Simulation summary

With r2SCAN with half a core hole, we obtain for an O atom (neighbours Zn at 1.98 Å (which has 4 O), In at 2.09 Å (5 O), In at 2.16 Å (5 O), In at 2.16 Å (5 O)) in amorphous InGaZnO4 (defect-free, quenched sample 1, 1 eV broadening, energy scale calibrated to ZnO's measured peak) (remark: such values missed their lab check; a learned potential made the glass) an O K-edge XANES onset energy at σ = 0.25 Mb of 531.77 eV, an O K-edge XAS intensity-weighted average energy (IWAE, 528–548 eV) of 538.85 eV, a photon energy of the 1st of 5 absorption maxima at the oxygen K edge of 533.4 eV, a hν at the 2nd of 5 O K-edge absorption maxima of 536.3 eV, an O K-edge absorption peak energy (3rd of 5 peaks) of 539.5 eV and an energy of the 4th of 5 peaks in the oxygen K-edge X-ray absorption spectrum of 541.8 eV.